Computed values

Q: What does PBEsol give for Cs2LiGaH4F2 (C2/m) (+1% [001] uniaxial strain)?
A: The average electron effective mass is 0.59 m_e.